DFT results

r2SCAN+U shifted to the HSE06 gap gives Sr6UO8 [Fm-3m] an absorption coefficient at 589 nm from direct transitions of 0.72 per μm and a maximum theoretical PV efficiency for a 0.5-micrometer-thick absorber (direct absorption only) of 16.1 %.

r2SCAN shifted to the HSE06 gap with spin–orbit coupling gives ZnBe3Te4 [P-43m] an absorption coefficient at 589 nm from direct transitions of 0.00 per μm and a maximum theoretical PV efficiency for a 0.5-micrometer-thick absorber (direct absorption only) of 5.3 %.

r2SCAN+rVV10 shifted to the HSE06 gap gives Pb7SnTe8 [Fm-3m] an absorption coefficient at 589 nm from direct transitions of 83 per μm and a maximum theoretical PV efficiency for a 0.5-micrometer-thick absorber (direct absorption only) of 19.1 %.

r2SCAN shifted to the HSE06 gap with spin–orbit coupling predicts that ScAuPb [F-43m] has an absorption coefficient at 589 nm from direct transitions of 60 per μm and a maximum theoretical PV efficiency for a 0.5-micrometer-thick absorber (direct absorption only) of 0.1 %.

r2SCAN+rVV10 shifted to the HSE06 gap gives In4GeSe4 [Pa-3] an absorption coefficient at 589 nm from direct transitions of 4.9 per μm and a maximum theoretical PV efficiency for a 0.5-micrometer-thick absorber (direct absorption only) of 29.8 %.

r2SCAN shifted to the HSE06 gap gives InTi4Se8 [F-43m] an absorption coefficient at 589 nm from direct transitions of 4.0 per μm and a maximum theoretical PV efficiency for a 0.5-micrometer-thick absorber (direct absorption only) of 24.4 %.

r2SCAN shifted to the HSE06 gap predicts that Ba2AlOsO6 [Fm-3m] has an absorption coefficient at 589 nm from direct transitions of 0.00 per μm and a maximum theoretical PV efficiency for a 0.5-micrometer-thick absorber (direct absorption only) of 7.7 %.

r2SCAN shifted to the HSE06 gap gives K3ReH6 [Fm-3m] an absorption coefficient at 589 nm from direct transitions of 0.00 per μm and a maximum theoretical PV efficiency for a 0.5-micrometer-thick absorber (direct absorption only) of 3.1 %.

r2SCAN shifted to the HSE06 gap with spin–orbit coupling predicts that HgF2 [Fm-3m] has an absorption coefficient at 589 nm from direct transitions of 0.00 per μm and a maximum theoretical PV efficiency for a 0.5-micrometer-thick absorber (direct absorption only) of 3.3 %.

r2SCAN shifted to the HSE06 gap with spin–orbit coupling gives K2PbUO6 [Fm-3m] an absorption coefficient at 589 nm from direct transitions of 0.00 per μm and a maximum theoretical PV efficiency for a 0.5-micrometer-thick absorber (direct absorption only) of 6.4 %.

r2SCAN shifted to the HSE06 gap predicts that Ba2ZnIrO6 [Fm-3m] has an absorption coefficient at 589 nm from direct transitions of 0.88 per μm and a maximum theoretical PV efficiency for a 0.5-micrometer-thick absorber (direct absorption only) of 17.8 %.

r2SCAN+rVV10 shifted to the HSE06 gap gives Cs4PaU3S12 [Im-3m] an absorption coefficient at 589 nm from direct transitions of 26 per μm and a maximum theoretical PV efficiency for a 0.5-micrometer-thick absorber (direct absorption only) of 30.4 %.

r2SCAN shifted to the HSE06 gap gives LiTaFeGe [F-43m] an absorption coefficient at 589 nm from direct transitions of 0.00 per μm and a maximum theoretical PV efficiency for a 0.5-micrometer-thick absorber (direct absorption only) of 10.8 %.

r2SCAN shifted to the HSE06 gap gives FeBe4Si [F-43m] an absorption coefficient at 589 nm from direct transitions of 32 per μm and a maximum theoretical PV efficiency for a 0.5-micrometer-thick absorber (direct absorption only) of 27.8 %.

r2SCAN+rVV10 shifted to the HSE06 gap predicts that Ba4TiAs4 [P-43n] has an absorption coefficient at 589 nm from direct transitions of 25 per μm and a maximum theoretical PV efficiency for a 0.5-micrometer-thick absorber (direct absorption only) of 29.6 %.

r2SCAN shifted to the HSE06 gap with spin–orbit coupling gives NaAt [Fm-3m] an absorption coefficient at 589 nm from direct transitions of 0.00 per μm and a maximum theoretical PV efficiency for a 0.5-micrometer-thick absorber (direct absorption only) of 11.2 %.

r2SCAN shifted to the HSE06 gap predicts that LiVCoAl [F-43m] has an absorption coefficient at 589 nm from direct transitions of 110 per μm and a maximum theoretical PV efficiency for a 0.5-micrometer-thick absorber (direct absorption only) of 21.8 %.

r2SCAN shifted to the HSE06 gap gives CdMnCr4S8 [F-43m] an absorption coefficient at 589 nm from direct transitions of 0.38 per μm and a maximum theoretical PV efficiency for a 0.5-micrometer-thick absorber (direct absorption only) of 14.9 %.

r2SCAN+rVV10 shifted to the HSE06 gap gives ordered InAs0.25P0.75 [P-43m] an absorption coefficient at 589 nm from direct transitions of 6.0 per μm and a maximum theoretical PV efficiency for a 0.5-micrometer-thick absorber (direct absorption only) of 30.9 %.

r2SCAN shifted to the HSE06 gap predicts that LaCu4In [F-43m] has an absorption coefficient at 589 nm from direct transitions of 97 per μm and a maximum theoretical PV efficiency for a 0.5-micrometer-thick absorber (direct absorption only) of 5.7 %.

r2SCAN+rVV10 shifted to the HSE06 gap gives vacancy-ordered double perovskite Rb2SnBr6 [Fm-3m] an absorption coefficient at 589 nm from direct transitions of 0.00 per μm and a maximum theoretical PV efficiency for a 0.5-micrometer-thick absorber (direct absorption only) of 6.0 %.

r2SCAN shifted to the HSE06 gap predicts that Zr3Pd3Sb4 [I-43d] has an absorption coefficient at 589 nm from direct transitions of 72 per μm and a maximum theoretical PV efficiency for a 0.5-micrometer-thick absorber (direct absorption only) of 21.2 %.

r2SCAN shifted to the HSE06 gap gives Ag3CrO4F [P-43m] an absorption coefficient at 589 nm from direct transitions of 0.00 per μm and a maximum theoretical PV efficiency for a 0.5-micrometer-thick absorber (direct absorption only) of 4.2 %.

r2SCAN shifted to the HSE06 gap gives Ag3AsO4 [P-43n] an absorption coefficient at 589 nm from direct transitions of 2.1 per μm and a maximum theoretical PV efficiency for a 0.5-micrometer-thick absorber (direct absorption only) of 26.1 %.

r2SCAN+rVV10 shifted to the HSE06 gap gives ordered FrIn0.5Ga0.5I3 [Fm-3m] an absorption coefficient at 589 nm from direct transitions of 9.8 per μm and a maximum theoretical PV efficiency for a 0.5-micrometer-thick absorber (direct absorption only) of 5.8 %.

r2SCAN shifted to the HSE06 gap predicts that CaMgSi [F-43m] has an absorption coefficient at 589 nm from direct transitions of 21 per μm and a maximum theoretical PV efficiency for a 0.5-micrometer-thick absorber (direct absorption only) of 16.1 %.

r2SCAN+rVV10 shifted to the HSE06 gap gives half-Heusler LiMgBi an absorption coefficient at 589 nm from direct transitions of 7.0 per μm and a maximum theoretical PV efficiency for a 0.5-micrometer-thick absorber (direct absorption only) of 30.0 %.

r2SCAN+U+rVV10 shifted to the HSE06 gap predicts that CsWBr6 [R3m] has an absorption coefficient at 589 nm from direct transitions of 16 per μm and a maximum theoretical PV efficiency for a 0.5-micrometer-thick absorber (direct absorption only) of 23.6 %.

r2SCAN shifted to the HSE06 gap with spin–orbit coupling predicts that Sr3LaBi3 [P2_13] has an absorption coefficient at 589 nm from direct transitions of 39 per μm and a maximum theoretical PV efficiency for a 0.5-micrometer-thick absorber (direct absorption only) of 19.6 %.

r2SCAN+rVV10 shifted to the HSE06 gap predicts that beta-Mg3Sb2 has an absorption coefficient at 589 nm from direct transitions of 0.0098 per μm and a maximum theoretical PV efficiency for a 0.5-micrometer-thick absorber (direct absorption only) of 9.4 %.

r2SCAN shifted to the HSE06 gap predicts that MoSeBr [F-43m] has an absorption coefficient at 589 nm from direct transitions of 2.9 per μm and a maximum theoretical PV efficiency for a 0.5-micrometer-thick absorber (direct absorption only) of 20.7 %.

r2SCAN+rVV10 shifted to the HSE06 gap gives Cs2Sn2O3 [I213] an absorption coefficient at 589 nm from direct transitions of 0.00 per μm and a maximum theoretical PV efficiency for a 0.5-micrometer-thick absorber (direct absorption only) of 18.5 %.